Mn3Ir2Al3 [P-6m2], -1% axial strain in the [0001] direction by PBE -> lattice constant a 4.255 Å, lattice constant c 7.725 Å, density 8.642 g/cm³, mean distance to the nearest neighbour 2.490 Å, shortest distance from Al to its first shell of neighbours 2.456 Å, longest distance from Al to its first shell of neighbours 2.801 Å
HfZrSe2Te2, sheet, -1% uniaxial strain along a shortest lattice vector by PBE -> lattice constant a 3.790 Å, lattice constant b 6.745 Å, mean distance to the nearest neighbour 2.762 Å, height between the outermost atoms 3.758 Å, shortest distance from Te to its first shell of neighbours 2.907 Å, longest distance from Te to its first shell of neighbours 2.908 Å
Li2H2PCl [Amm2] by PBE+D3(BJ) -> lattice constant a 3.451 Å, lattice constant b 3.738 Å, lattice constant c 12.88 Å, density 1.646 g/cm³, mean distance to the nearest neighbour 1.904 Å
Cs2PbHgBr6 [P4/mmm] by PBE -> lattice constant a 5.901 Å, lattice constant c 11.51 Å, density 4.776 g/cm³, mean distance to the nearest neighbour 3.090 Å, shortest distance from Pb to its first shell of neighbours 2.950 Å, longest distance from Pb to its first shell of neighbours 3.018 Å
Cu2O [R-3m], +2.4% uniaxial strain along [1-100] by PBEsol -> lattice constant a 6.392 Å, lattice constant c 10.53 Å, density 3.930 g/cm³, mean distance to the nearest neighbour 1.837 Å, shortest distance from O to its first shell of neighbours 1.827 Å, longest distance from O to its first shell of neighbours 1.882 Å [experiment: unstrained Cu2O (cuprite, Pn-3m): density = 6.14 g/cm³ (from specific gravity)]
GeTiO3 [R-3] by rev-vdW-DF2 -> lattice constant a 5.012 Å, lattice constant c 19.53 Å, density 3.951 g/cm³, mean distance to the nearest neighbour 1.923 Å
CoAg2Cu [Pmm2], P = 3 GPa by PBEsol -> lattice constant a 2.645 Å, lattice constant b 4.408 Å, lattice constant c 4.690 Å, density 10.27 g/cm³, mean distance to the nearest neighbour 2.613 Å, shortest distance from Co to its first shell of neighbours 2.618 Å
LuInGaAlO6 [Cm], +1.2% uniaxial strain along [010] by PBE -> lattice constant a 12.04 Å, lattice constant b 3.301 Å, lattice constant c 6.060 Å, density 6.700 g/cm³, mean distance to the nearest neighbour 1.940 Å, shortest distance from Lu to its first shell of neighbours 2.206 Å
Zr2PtNiSi4 [Pm], biaxial ε_∥ = -1%, (001) plane by PBE -> lattice constant a 5.253 Å, lattice constant b 3.936 Å, lattice constant c 5.856 Å, density 7.524 g/cm³, mean distance to the nearest neighbour 2.521 Å, shortest distance from Ni to its first shell of neighbours 2.409 Å
ordered W0.5Mo0.5S2 [P-6m2], P = 4.5 GPa by rev-vdW-DF2 -> lattice constant a 3.133 Å, lattice constant c 11.79 Å, density 6.758 g/cm³, mean distance to the nearest neighbour 2.400 Å, mean distance from the S site to its 3 nearest neighbours 2.400 Å
In3Ga2BN6 [P3m1], P = 5 GPa by PBE -> lattice constant a 3.277 Å, lattice constant c 16.19 Å, density 6.380 g/cm³, mean distance to the nearest neighbour 1.911 Å, shortest distance from B to its first shell of neighbours 1.479 Å, longest distance from B to its first shell of neighbours 1.479 Å
zincite (zinc monoxide), -0.75% axial strain in the [11-20] direction by PBEsol -> lattice constant a 3.232 Å, lattice constant c 5.225 Å, density 5.748 g/cm³, mean distance to the nearest neighbour 1.967 Å, shortest distance from O to its first shell of neighbours 1.967 Å, longest distance from O to its first shell of neighbours 1.974 Å [experiment: unstrained ZnO (wurtzite, P63mc): a = 3.25, c = 5.213 Å (298 K); unstrained ZnO (zincite, P63mc): density = 5.68 g/cm³ (from specific gravity)]
Sr4HgCdGe2 [R-3m] by PBEsol -> lattice constant a 5.461 Å, lattice constant c 26.76 Å, density 5.830 g/cm³, mean distance to the nearest neighbour 3.332 Å, shortest distance from Ge to its first shell of neighbours 3.330 Å, longest distance from Ge to its first shell of neighbours 3.360 Å
SnSi3C2Ge2 [Cmm2], at 2.5 GPa by r²SCAN -> lattice constant a 6.289 Å, lattice constant b 7.677 Å, lattice constant c 5.277 Å, density 4.853 g/cm³, mean distance to the nearest neighbour 2.067 Å, shortest distance from Si to its first shell of neighbours 1.890 Å
ordered W0.5Mo0.5O3 [P4cc] by PBEsol -> lattice constant a 5.200 Å, lattice constant c 7.974 Å, density 5.789 g/cm³, mean distance to the nearest neighbour 1.812 Å, shortest distance from O to its first shell of neighbours 1.713 Å, longest distance from O to its first shell of neighbours 1.896 Å
Cs2Au2Br3Cl3 [Fmm2], biaxial ε_∥ = -2.4%, (100) plane by PBE -> lattice constant a 11.22 Å, lattice constant b 11.41 Å, lattice constant c 10.63 Å, density 4.909 g/cm³, mean distance to the nearest neighbour 2.721 Å
InGa5P6 [Cm], biaxial ε_∥ = +1.5%, (001) plane by PBE -> lattice constant a 20.82 Å, lattice constant b 4.005 Å, lattice constant c 6.793 Å, density 4.057 g/cm³, mean distance to the nearest neighbour 2.407 Å, shortest distance from P to its first shell of neighbours 2.364 Å
α-trisilicon tetranitride by PBEsol -> lattice constant a 7.774 Å, lattice constant c 5.635 Å, density 3.160 g/cm³, mean distance to the nearest neighbour 1.732 Å, shortest distance from N to its first shell of neighbours 1.726 Å, longest distance from N to its first shell of neighbours 1.753 Å [experiment: a = 7.76, c = 5.62 Å (α), density = 3.18 g/cm³ (α hexagonal, theoretical density)]
Mo2Rh3 [P-3m1], at 10 GPa by PBEsol -> lattice constant a 2.684 Å, lattice constant c 22.22 Å, density 11.99 g/cm³, mean distance to the nearest neighbour 2.641 Å, shortest distance from Mo to its first shell of neighbours 2.624 Å, longest distance from Mo to its first shell of neighbours 2.869 Å
Ba2SrTi3O9 [Cmmm], biaxial ε_∥ = -1%, (001) plane by r²SCAN -> lattice constant a 5.562 Å, lattice constant b 16.67 Å, lattice constant c 3.997 Å, density 5.824 g/cm³, mean distance to the nearest neighbour 2.128 Å, shortest distance from Ba to its first shell of neighbours 2.780 Å
chalcopyrite copper indium selenide, P = 1 GPa by PBE -> lattice constant a 5.833 Å, lattice constant c 11.74 Å, density 5.591 g/cm³, mean distance to the nearest neighbour 2.482 Å, shortest distance from Se to its first shell of neighbours 2.428 Å, longest distance from Se to its first shell of neighbours 2.644 Å [experiment: CuInSe2 (I-42d) at ambient pressure: density = 5.75 g/cm³; CuInSe2 (chalcopyrite, I-42d) at ambient pressure: a = 5.785, c = 11.56 Å (298 K)]
Li2NbSbO6 [R3], R3 order with 46% unlike pairs by LDA -> lattice constant a 5.185 Å, lattice constant c 13.91 Å, density 4.992 g/cm³, mean distance to the nearest neighbour 1.962 Å
SnTe2, sheet by PBE -> lattice constant a 4.130 Å, mean distance to the nearest neighbour 2.978 Å, height between the outermost atoms 3.568 Å
ordered MoS1.75Se0.25 [P3m1] by PBE+D3(BJ) -> lattice constant a 3.163 Å, lattice constant c 24.30 Å, density 5.418 g/cm³, mean distance to the nearest neighbour 2.410 Å, shortest distance from Mo to its first shell of neighbours 2.393 Å, longest distance from Mo to its first shell of neighbours 2.515 Å